First-principles data

When Au₂InSn₂ (#194) is calculated with r2SCAN, the formation energy per atom is -0.17 eV per atom.
When Y₂Ir₄InGe₃ (#115) is calculated with r²SCAN+SOC (remark: doubtful: it includes the strain energy of another functional's geometry), the formation energy per atom is -0.74 eV per atom.
When BaSrY₂O₅ (#2) (ordering with P1̄ symmetry, 0% of pairs unlike) is calculated with TM (remark: doubtful: it includes the strain energy of another functional's geometry), the formation energy per atom is -3.23 eV per atom.
We ran vdW-DF-cx on ScAl2CNO (R-3m) (remark: doubtful: it includes the strain energy of another functional's geometry) and found that its formation energy per atom is -1.79 eV per atom.
When URhGa5 (P4/mmm) is calculated with SevenNet-l3i5 (machine-learned potential), the formation energy per atom is -0.44 eV per atom.
We ran MS0 on CaCo2Ge2 (I4/mmm) (remark: doubtful: it includes the strain energy of another functional's geometry) and found that its formation energy per atom is -0.48 eV per atom.
We ran r2SCAN on Sn₇S₅Se₂ (#12) (remark: doubtful: it includes the strain energy of another functional's geometry) and found that its formation energy per atom is -0.40 eV per atom.
When TiIr₂ (#62) is calculated with r²SCAN+D3(BJ)-ATM, the formation energy per atom is -0.81 eV per atom.
When Zr₂TiRh₃ (#71) is calculated with TM (remark: doubtful: it includes the strain energy of another functional's geometry), the formation energy per atom is -0.78 eV per atom.
We ran r2SCAN on Sn2Nb2O7 (C2/m) and found that its formation energy per atom is -2.32 eV per atom.
We ran MACE-MPA-0 (machine-learned potential) on Ti₅Ga₂C₃ (#166) and found that its formation energy per atom is -0.84 eV per atom.
When Pt₂Ni₃In₄ (#156) is calculated with r2SCAN, the formation energy per atom is -0.28 eV per atom.
We ran MACE-MPA-0 (machine-learned potential) on VPd₄Si₅ (#156) and found that its formation energy per atom is -0.25 eV per atom.
When TiPdNiAl (#187) is calculated with TM, the formation energy per atom is -0.54 eV per atom.
When NaCaIrH₆ (#131) is calculated with LDA, the formation energy per atom is -0.69 eV per atom.
We ran r2SCAN on Sr₂GeS₄ (#11) and found that its formation energy per atom is -1.64 eV per atom.
When Ba₆AlBiSb (#174) is calculated with vdW-DF (remark: doubtful: it includes the strain energy of another functional's geometry), the formation energy per atom is -0.74 eV per atom.
We ran MACE-MPA-0+D3(BJ) (machine-learned potential) on YScO₃ (#31) and found that its formation energy per atom is -3.64 eV per atom.
When NaBe₄Sb₃ (#166) is calculated with r2SCAN, the formation energy per atom is 0.07 eV per atom.
When MgBi2O6 (P-31m) is calculated with PBEsol, the formation energy per atom is -1.26 eV per atom.
We ran PBEsol on In₅SnSb₂AsTe (#1) and found that its formation energy per atom is -0.10 eV per atom.
We ran SevenNet-l3i5 (machine-learned potential) on WCo₂Zn (#123) (remark: doubtful: it relaxed to a cell whose proportions differ from the given one's by over 8%) and found that its formation energy per atom is -0.03 eV per atom.
We ran MACE-MPA-0 (machine-learned potential) on Fe₂PbSi (#123) and found that its formation energy per atom is 0.22 eV per atom.
We ran r2SCAN on Ba₂Pt₂Pd₂Sb₃ (#119) and found that its formation energy per atom is -0.85 eV per atom.